First-principles data

With r2SCAN, we obtain for an unsupported 0.76-nm-thick nanosheet with (111) faces, made of cobalt monosilicide (CoSi) (space group P2_13) (O-covered top face (3 atoms per nm², ordered), Co termination cut 0.71 Å above the next Si layer, opposite face unlike it, 12 atomic planes, current along [10-1] at 300 K) (remark: not checked against measurements; magnetic here, unlike the bulk, perhaps spuriously; functionals differ widely on its moments; very sensitive to the Fermi level) a G_ball/W (ΔEF = -0.2 eV) of 1.56 G₀/nm, a G_ball/W (ΔEF = -0.1 eV) of 1.81 G₀/nm, a G_ball/W (ΔEF = +0.1 eV) of 1.09 G₀/nm and a G_ball/W (ΔEF = +0.2 eV) of 1.62 G₀/nm. With PBEsol, we obtain for the band of the Ir-Si stretch of Si bonded to Ir and three Si (mixed with the motion of the slab's own bonds; one mode per cell) at the reacting site after the step Si-H* + Ir(acac)3 → Si-Ir(acac)2* + Hacac on hydrogen-terminated silicon (100)-(2×1) with one hydrogen atom at each end of every dimer (computational cell 1.2 nm² in area) (remark: the product may have lower forms; less sure, as it couples to atoms that were held) a harmonic frequency of 406 cm^-1. With PBEsol with a finer k-mesh on r2SCAN+rVV10 geometries, we obtain for a wurtzite Al0.67Sc0.33N(0001) film sandwiched between two Mo(110) electrodes under short-circuit boundary conditions (8 cation planes thick, ordered alloy with zigzag chains of the rarer cation, bcc Mo strained to fit the film, single domain, with In in place of all the outermost cations at its top interface) (remark: not checked against measurements; an interface reacted) a ΔE (Pup state minus P_down state) of -0.44 J/m². Calculations on an In atom (bonded to 6 O; 3.94 Å from the defect) at an O vacancy with one H 2.0 Å away (charge -1; as H on metal; the missing O was bonded to 1 In, 1 Ga and 1 Zn; the metals nearest to the vacant site are Zn at 1.6 Å, Ga at 1.7 Å, In at 2.3 Å, Zn at 3.4 Å and In at 3.4 Å) in amorphous 5:1:6 indium-gallium-zinc oxide with r2SCAN (remark: such values missed their lab check, which had only other elements; a learned potential made the glass; it may ionize in a larger cell; metals trap two of the electrons, and in HSE06 such forms are almost never as stable as charge +1) yield a ¹¹⁵In C_Q of 130 MHz and an asymmetry parameter of the nuclear quadrupole interaction of 0.52. With r2SCAN+rVV10, we obtain for SiH2Cl2/WC(0001) (W-terminated, clean) (non-dissociative adsorption, θ = 1.14 nm⁻²) (remark: at best metastable, as a reacted form is lower in r2SCAN+rVV10) a deformation energy of the substrate of 0.11 eV, an E(adsorbate in adsorbed geometry) − E(relaxed free adsorbate) of 2.00 eV, a ΔE_int of the deformed adsorbate and slab of -5.10 eV, an adsorption energy contribution from nonlocal vdW correlation of -0.46 eV, a ΔE_ZPE on adsorption of -0.02 eV and a highest harmonic wavenumber of the adsorbate of 1624 cm^-1. With binary-encounter-Bethe (BEB) theory on G0W0 levels//ωB97X-D3(BJ), we obtain for gaseous AsI3 (name: arsenic triiodide) (remark: not checked against measurements) a total ionization cross section at an incident electron energy of 70 eV of 20.5 Å², a total ionization cross section at an incident electron energy of 100 eV of 18.5 Å², a total ionization cross section at an incident electron energy of 200 eV of 13.2 Å², a total ionization cross section at an incident electron energy of 500 eV of 7.14 Å² and a total ionization cross section at an incident electron energy of 1000 eV of 4.18 Å². With B3LYP-D4/C-PCM with no outer waters, we obtain for Y(H2PO4)2(H2O)6⁺ (aq) (square antiprismatic, singlet, ligand bound by 2 phosphoryl O, protonated at phosphoryl O ×4; ligand, in any protonation state: phosphate) a d_min(Y–Ophosphoryl) of 2.305 Å, a d_max(Y–O_phosphoryl) of 2.341 Å, a minimum Y–O(H2O) bond distance of 2.400 Å and a maximum Y–O distance to coordinated water of 2.435 Å. Calculations on CH2CH2OH adsorbed on Ir(111) precovered with 1.9 hfac per nm² (1.61 nm² cell, hfac: hexafluoroacetylacetonate) with optB88-vdW//rev-vdW-DF2 (remark: the same calculation in rev-vdW-DF2 missed its lab check on clean surfaces) yield a reaction energy to form it from the gases CH4, H2O and H2 of 1.04 eV. With r2SCAN, we obtain for an unsupported 1.83-nm-thick nanosheet with (100) faces, made of ScAl2 (space group Fd-3m) (N = 19 layers, Al-terminated both sides, T = 300 K, current along the poorer-conducting in-plane <110> axis) (remark: not checked against measurements) a width-normalized ballistic conductance of 8.50 G₀/nm, an area-specific ballistic conductance G_bal/A of 0.360 ×10¹⁵ S/m², a ballistic conductance per unit area relative to bulk of 0.663 and a ratio of electrical conductivity to that of the bulk for a common constant relaxation time of 0.465. Calculations on Be on Ru's site in amorphous Ru80P20 (mean over sites) with PBEsol on r2SCAN geometries (remark: not checked against measurements; a learned potential made the glass; some hops end in hardly any well; sites were chosen for an easy hop of the host's atom) yield an Em into a neighbouring V_Ru of 0.42 eV. With transition-state theory on RPBE with PBEsol's prefactor, we obtain for a lone Ni adatom on stepped Pt(111) at the B step (triangular microfacet) (remark: the same calculation in r2SCAN+rVV10 missed its lab check on barriers; the prefactor is assumed, and may be tenfold off) an exchange rate per path for step descent at 25 °C of 31 s⁻¹, an exchange rate per path for step descent at 100 °C of 5100 s⁻¹, an exchange rate per path for step descent at 250 °C of 1.7e+06 s⁻¹ and an exchange rate per path for step descent at 400 °C of 4.1e+07 s⁻¹. With ωB97X-D3(BJ), we obtain for the transition state for gas-phase ligand exchange between HfHI3 and SiH4 to give HfH2I2 and SiH3I (on the singlet potential energy surface) a r(Hf–I) for the bond being broken of 2.85 Å, a Hf–I Mayer BO (bond being broken) of 0.59, a r(Si–H) for the bond being broken of 1.66 Å, a Si–H Mayer BO (bond being broken) of 0.47, a r_Hf–H (forming bond) of 1.94 Å and a Mayer bond order of the developing hafnium–hydrogen bond of 0.43. Calculations on hydrogen interstitial close to the amorphous Al2O3/amorphous SiO2 interface (d = 2.6 Å from interface 1 into a-Al2O3, bonding: 1 O (q = +1), 2 Al (q = -1), EF = VBM of a-Al2O3, reference: molecular H2) with HSE06 (remark: one site in one model; not checked against measurements) yield a formation energy of the defect with charge q = +1 of -3.14 eV. With r2SCAN, we obtain for the N_{S}–N_{S} complex in 2H-tungsten disulphide (2H polytype, at the measured lattice, charge 0, Cs symmetry, local vibrational mode: the 6th highest of 8, shared by the defect's N and N) a change in harmonic vibrational wavenumber upon ¹⁵N labeling of both ¹⁴N atoms in the defect of -18.4 cm^-1. With rev-vdW-DF2, we obtain for the reaction Si(CH3)(N(CH3)2)* → N(CH3)2* + SiCH3* on W(110) (remark: not checked against measurements) a reaction energy for separately adsorbed reactants and products of -0.53 eV. Calculations on the N_{O}–Ga_{Hf} complex in HZO (HfZrO4) (space group Pc) (polar orthorhombic phase, Hf and Zr in alternate (001) planes, charge -1, spin 1/2, on the O site with 2 Hf and 1 Zr at a mean 2.11 Å, about C1 symmetry, nucleus: Zr with 6 O at 2.02 to 2.31 Å and 1 N at 2.25 Å, 2.25 Å from the atom with the most spin) with DD-PBE0 on HSE06 geometries (remark: this charge is never the stable one; the isotropic part lacks core polarization) yield a ⁹¹Zr anisotropic hyperfine coupling constant b (A∥ = a + 2b) of -0.74 MHz.